Compound	Case	Method	Interatomic distance d_B–O from the defect B, averaged over 3 adjacent O atoms [angstrom]
rock-salt magnesium monoxide	B_Mg-Ti_Mg associate, charge state +1, C1 symmetry	HSE06 at r²SCAN's lattice	1.398